Within DD-PBE0, a peroxide O-O bond arising from self-trapping of holes (net charge +2) in amorphous In-Ga-Zn-O with [In]:[Ga]:[Zn] = 3:1:2 (on atoms within a few Å of an O site at the top of the valence band, originally bonded to Ga at 1.86 Å, Zn at 1.98 Å, Zn at 2.16 Å, In at 2.21 Å, Fermi level at the conduction band minimum, against the perfect film) (remark: a learned potential made the glass; not checked against measurements, and a related check on crystals missed; one site in one model) is found to have a charged-state formation energy (q = +2) of 3.14 eV.
One H2O molecule in Si₃₆O₇₅H₆ model of amorphous SiO₂ with a 1:6 OH-to-Si ratio (at the bottleneck of one simulation cell, within a ring of 7 Si and 7 O, centered 2.04 Å from the nearest atom of the unperturbed glass, shortest contact H···O 1.97 Å) was studied in r2SCAN on r2SCAN+rVV10 geometries (remark: not checked against measurements; the glass is a bond-switching model), where its permeation energy barrier ΔE_perm (top of the easiest pathway through the glass, with the free gas as zero) equals 0.28 eV and its diffusion barrier (highest point on the lowest-barrier path through the glass, relative to the lowest-energy site) equals 0.87 eV.
The reaction O-H* + HfCl4 → O-HfCl3* + HCl (first ligand exchange) on hydroxylated rutile SnO2(110), with 4.7 terminal OH and 4.7 bridging OH per nm² (1.29 nm² cell) was studied in r2SCAN+rVV10 (remark: sensitive to the slab's thickness), where its Hf-O internuclear distance across the new bond in the optimized product structure equals 1.89 Å.
the elementary step AlFI₂* + * → AlI₂* + F* on Al₃Ta(110) with Al termination was studied in rev-vdW-DF2, where its length of the breaking Al-F bond in the transition state equals 2.57 Å, its imaginary frequency of the transition state (magnitude, rigid slab) equals 98 cm-1, its net Bader charge of the adsorbate at the transition state equals -1.26 e and its change in forward activation energy on including zero-point energy equals -0.02 eV.
an uncharged 180° domain wall in an NbOI2-type monolayer of NbOCl2 (at +2% strain along the metal-oxygen chain axis with the other axis held, started between two pairs of chains, two walls per 4 cells) was studied in DFT-LDA (remark: not checked against measurements; the wall may be at a saddle, and functionals differ widely), where its domain-wall energy per unit length (negative when stripes are favoured) equals 0.49 meV/Å, its wall width (from the steepest gradient between rows) equals 3.7 Å and its max. polar off-centering between DWs divided by the monodomain value equals 1.
Within HSE06 on r2SCAN geometries, an O atom (bonded to 2 In and 1 Ga; 2.49 Å from the defect) at interstitial H (charge -1; as H on metal; nearest metals In at 2.0 Å, Ga at 2.1 Å, In at 2.2 Å, Ga at 2.6 Å and Ga at 3.0 Å) in In-Ga-Zn oxide (amorphous, 2:2:1 metal atomic ratio) (remark: such values missed their lab check; a learned potential made the glass; usually not the lowest form at this charge) is found to have an electric quadrupole coupling constant C_Q of the O-17 nucleus of -3.96 MHz.
Within HSE06-D3(BJ)//r2SCAN+rVV10, the reaction H(g) + CH3* → CH2* + H2(g) (abstraction by a radical) at a surface Si atom at a step's edge on otherwise H-covered 4H-SiC(000-1) with bilayer steps (a neighbouring Si bears H, 2.62 nm² cell) (remark: not checked against measurements) is found to have an adsorption energy prior to reaction, negative for binding of -0.03 eV, an energy of the separated products relative to the separated reactants of -0.11 eV, a reaction energy excluding product desorption (separated reactants to adsorbed products) of -0.17 eV and an energy needed to release the adsorbed product into the gas phase of 0.06 eV.
An O atom (bonded to 3 In and 1 Zn; 3.81 Å from the defect) at an O vacancy (charge +2; the missing O was bonded to 1 In, 1 Ga and 1 Zn; nearest metals In at 2.3 Å, Zn at 2.4 Å, Ga at 2.8 Å, In at 3.1 Å and Ga at 3.4 Å) in a-InGaZnO₄ (low density, 5.24 g/cc) was studied in LAK on r2SCAN geometries (remark: such values missed their lab check; a learned potential made the glass), where its electric quadrupole coupling constant C_Q of the O-17 nucleus equals 3.06 MHz.
scission of chemisorbed CHOH into adsorbed CH and adsorbed OH on CsCl-type RuSi(110) with Ru/Si termination was studied in RPBE//rev-vdW-DF2, where its transition-state energy relative to the adsorbed reactant equals 0.93 eV.
an unsupported (112̄0) nanosheet of 11 cation layers taken from the wurtzite polymorph of GaN (P6_3mc) (without adsorbed species) was studied in LDA on r2SCAN+rVV10 geometries (remark: not checked against measurements), where its surface energy per unit area (mean of both faces) equals 2.04 J/m2, its energy above the bulk wurtzite phase (P63mc) equals 331.2 meV per cation and its absolute vacuum-level difference between the two surfaces equals 0.00 eV.
the elementary step CH₃CO* + O* → CH₂CO* + OH* on Ir(111) was studied in optB88-vdW//rev-vdW-DF2 (remark: not checked against measurements), where its surface reaction energy ΔE, each adsorbate in its own cell equals 0.58 eV.
gaseous MgCl(OtBu) (name: (tert-butoxo)chloromagnesium) was studied in ωB97M-V without VV10//ωB97X-D3(BJ) (remark: not checked against measurements), where its isotropic static electronic polarizability equals 13.4 Å^3.
Within DFT (PBEsol), perovskite SrTiO3 ((001) film at +2% biaxial strain, space group Ima2, pseudocubic axes a ≤ b) (remark: the same calculation in PBEsol on the r2SCAN+rVV10 structure missed its lab check) is found to have an electronic dielectric constant along a of 5.65, a high-frequency relative permittivity ε∞ in the b direction of 5.65 and an ε∞ along c of 6.05.
Within transition-state theory on r2SCAN+rVV10, the reaction Hf(NMe2)4 → Hf(NMe2)3* + NMe2* (Hf(NMe2)4 = tetrakis(dimethylamido)hafnium) at a full inhibitor layer of iodoethane (bound by EtI → C2H5* + I*; 2.7 per nm²), less one molecule per cell, on clean Cu(111) (1.48 nm² periodic slab, gas held at 10 Pa) (remark: not checked against measurements; the inhibitors move aside, over an unknown barrier; with estimated vibrations) is found to have a log10(A / s⁻¹) for the reaction from the adsorbed state at 250 °C of 9.9 and a log10 of the rate constant from the adsorbed state in s⁻¹ at 250 °C of -1.0.
Within transition-state theory on r2SCAN+rVV10, the reaction RuO4 → RuO3* + O* at a full inhibitor layer of benzenethiol (bound by PhSH → C6H5* + S* + ½ H2; 1.9 per nm²) on clean Ru(0001) (1.57 nm² periodic slab, gas held at 10 Pa) (remark: not checked against measurements; with estimated vibrations) is found to have a log10 of the reactive sticking coefficient at 250 °C of 0.0.
Within ωB97M(2) with measured sublimation enthalpies, the reaction 1/2 [RhCl(PF3)2]2(g) + 1/2 HCHO(g) → Rh(s) + 2 PF3(g) + 1/2 CO(g) + HCl(g) (remark: the same calculation in ωB97M-V missed its lab check) is found to have an enthalpy of reaction at 298 K of 1.08 eV.
the 3C polytype of SiC (F-43m) with antimony substituting for 6.25% of the carbon at a dopant density of 3.0×10²¹ cm⁻³ (periodically repeated neutral dopants, lattice constants fixed at the undoped r2SCAN values, no SOC) was studied in r2SCAN meta-GGA (remark: not checked against measurements), where its Fermi velocity relative to that of the undoped band, corrected for supercell zone folding equals 1.02, its unfolded-band spectral weight at kF equals 71 %, its Sb contribution to the band at the Fermi level equals 9.6 % and its host band weight on the substitution site before doping (at the Fermi surface) equals 1.5 %.
an O vacancy near the interface of amorphous SiO2 on amorphous InGaZnO4 (5.9 Å into the amorphous SiO2 from interface 2, total charge 0, reaction: Si-Si + HF → Si-F + H-Si) was studied in HISS + transition-state theory with a kT/h prefactor (remark: one path at one site in one model; not checked against measurements), where its base-10 logarithm of the reverse rate constant (s⁻¹) including zero-point energy at 125 °C equals -14.1 and its base-10 logarithm of the reverse rate constant (s⁻¹) including zero-point energy at 400 °C equals -2.8.
Within scalar-relativistic r2SCAN, a pair of neutral Na and Ru atoms in vacuum (most stable electronic state found, E = 0 for the dissociated atoms) (remark: not checked against measurements) is found to have an interaction energy ΔE_int at 1.1 Å of 53.62 eV, an interaction energy ΔE_int at 1.2 Å of 34.76 eV, an interaction energy ΔE_int at 1.3 Å of 22.16 eV, an interaction energy ΔE_int at 1.4 Å of 14.26 eV, an interaction energy ΔE_int at 1.5 Å of 9.360 eV and an interaction energy ΔE_int at 1.6 Å of 6.299 eV.
Within transition-state theory on r2SCAN+rVV10, (cyclopentadienyl)tris(dimethylamido)hafnium adsorbed on a full inhibitor layer of bis(dimethylamino)dimethylsilane (bound by SiMe2(NMe2)2 → SiC4H12N* + C2H6N*; 1.3 per nm²), less one molecule per cell, on clean W(110) (cell footprint 1.48 nm²) (remark: not checked against measurements; with estimated vibrations) is found to have an activation energy for molecular desorption from the Arrhenius equation at 250 °C of 2.26 eV, a lg(A/s⁻¹) for desorption of the undissociated molecule, T = 250 °C of 24.0, a log10 k_des (k_des in s⁻¹) for desorption of the intact molecule at 150 °C of -3.0, a log10 k_des (k_des in s⁻¹) for desorption of the intact molecule at 250 °C of 2.2 and a log10 k_des (k_des in s⁻¹) for desorption of the intact molecule at 350 °C of 5.7.
Hf(OEt)4 adsorbed on amorphous SiO2 with 2.1 OSiMe3 and 2.1 OH per nm² (molecularly adsorbed at 0.69 per nm²) was studied in r2SCAN+rVV10 (remark: one small patch, and a learned potential made the glass; the surface is metastable, as it has a lower form), where its shortest adsorbate–surface Hf–O distance equals 2.43 Å, its shortest O-H···O hydrogen bond length, from surface H to acceptor O equals 2.05 Å, its largest Hf-O bond length change upon adsorption equals 0.055 Å and its largest C-O bond length change upon adsorption equals 0.015 Å.
Within HSE06 hybrid DFT, N at a substitutional site (NGe) in diamond-cubic Ge (No. 227) (at the measured lattice, charge 0, spin 1/2, about C3v symmetry, nucleus: Ge with 4 Ge at 2.45 to 2.46 Å, 8.26 Å from the atom with the most spin, mean of 6 alike) (remark: probably depends on the cell's size; sensitive to the k-mesh; rough, as it's sensitive to the k-mesh; the isotropic part lacks core polarization) is found to have an isotropic component of the germanium-73 hyperfine tensor of -7.96 MHz and a b(⁷³Ge) (hyperfine tensor with A∥ = a + 2b) of -0.19 MHz.
The initial uptake of MoO2Cl2 after the inhibitor aniline (100 Pa; a full layer wherever it stays) on bare Mo(110) versus amorphous Al2O3 with 7.2 F per nm² (precursor at 10 Pa) was studied in transition-state theory on optB88-vdW//r2SCAN+rVV10 (no better than guessing on published processes) (remark: r2SCAN+rVV10 missed its lab check on sticking probabilities; first steps on ideal surfaces, not a film's selectivity; one patch of a glass that a learned potential made; the limits are for a further step that takes 1 s or no time; the slab has a lower form; this approach missed its lab check on selectivity; uptake on Mo(110) may be too high), where its lower limit of log10 of the uptake rate on Mo(110) over that on fluorinated Al2O3 (250 °C) equals -8.8 and its upper limit of log10 of the uptake rate on Mo(110) over that on fluorinated Al2O3 (250 °C) equals 11.3.
CHC adsorbed on Co/Si-terminated CoSi(100) precovered with 9.4 SiCl per nm² (1.17 nm² cell) was studied in rev-vdW-DF2 (remark: the layer rearranges into a higher form than its reference, and a lower one may exist), where its net Bader charge of the adsorbate equals -1.54 e, its work function shift upon adsorption equals 0.35 eV and its highest harmonic vibrational frequency of the adsorbate equals 2949 cm-1.
gaseous FeH2(CO)4 (name: tetracarbonyldihydridoiron) was studied in ωB97M-V//ωB97X-D3(BJ), where its multiplicity of the electronic ground state equals 1.
Within r2SCAN meta-GGA, GaAs (F-43m) (in uniaxial strain normal to (111), lateral lattice held) (remark: past the first instability in r2SCAN) is found to have a separation of the gallium–arsenic neighbours most extended by the load at 15% applied tensile strain of 2.833 Å, a separation of the gallium–arsenic neighbours most extended by the load at 16.5% applied tensile strain of 2.893 Å and a separation of the gallium–arsenic neighbours most extended by the load at 18% applied tensile strain of 2.960 Å.
a short-circuited Cu(111)/Hf₀.₅Zr₀.₅O₂(111)/Cu(111) capacitor with the film in the ferroelectric Pca2_1 phase (monodomain ordered-alloy ferroelectric 6 cation layers thick, fcc Cu constrained to its in-plane lattice, abrupt interfaces, polarization with respect to Fm-3m fluorite) was studied in r2SCAN+rVV10 (remark: this method missed its lab check; the electrode is strained by up to 5.7%; includes any change in the interface's bonding), where its Φn(P away from electrode) − Φn(P toward electrode) equals 0.11 eV, its electron barrier change ΔΦn upon switching, scaled to the thick-film limit (polarization away from the electrode minus toward it) equals 0.12 eV and its effective screening length of the metal–ferroelectric interface equals 0.017 Å.
Within r2SCAN meta-GGA, N on the B site (NB) in hexagonal BN (0 charge state, lattice parameters fixed at experimental values) (remark: such values missed their lab check) is found to have a ΔEB(N 1s) w.r.t. perfect bulk (initial-state approx., 1 atom, 0.0 Å from defect center) of 3.87 eV, a ΔEB(N 1s) relative to the perfect crystal (initial state, mean of 3 atoms 1.5 Å from the defect centre) of 1.40 eV, a ΔEB(N 1s) relative to the perfect crystal (initial state, mean of 3 atoms 2.9 Å from the defect centre) of 0.05 eV and a ΔEB(N 1s) w.r.t. perfect bulk (initial-state approx., 1 atom, 3.0 Å from defect center) of -0.17 eV.
Within r2SCAN + Boltzmann transport with a constant mean free path, LaAu₂ (No. 191) (structure optimized with r2SCAN) (remark: not checked against measurements; the lattice has imaginary phonons at 295 K in one or more functionals) is found to have a transverse orbital magnetoresistance Δρ/ρ at Bλ = 100 T nm (averaged over three axes) of 1.0 %, a transverse orbital magnetoresistance Δρ/ρ at Bλ = 1000 T nm (averaged over three axes) of 36 %, a three-axis-averaged longitudinal orbital magnetoresistance at Bλ = 100 T·nm of 0.43 % and a three-axis-averaged longitudinal orbital magnetoresistance at Bλ = 1000 T·nm of 8.4 %.
Mo(NH₂)Br₂* + H* → Mo(NH₂)Br* + HBr* on the Mo/N-terminated β-Mo₂N(001) surface was studied in harmonic transition-state theory on RPBE//rev-vdW-DF2 (remark: the program warned about an electronic state; close to its periodic image, so may depend on the cell's size; no saddle, and the path may rise further), where its log10 of the reverse rate constant in s⁻¹ at 300 °C, per site at unit coverages equals 5.8.
A free-standing 0.46 nm diameter [100] nanowire of Al3Ti (I4/mmm) (D022 structure, 4 atoms per repeat, as Al3Ti) was studied in PBEsol on rescaled r2SCAN geometries (remark: functionals differ widely on its moments), where its maximum atomic magnetic moment equals 0.36 μ_B, its minimum local magnetic moment (negative if antiparallel to the largest) equals 0.00 μ_B and its sum of local magnetic moments per 4-atom cell equals 0.40 μ_B.
the gas-phase dissociative ionization e⁻ + Zr(NH2)3(NMe2) → Zr(NH2)3⁺ + NMe2 + 2 e⁻ was studied in PBE0-D3(BJ)//ωB97X-D3(BJ) (remark: not checked against measurements), where its Eth (thermochemical, 0 K) equals 9.30 eV.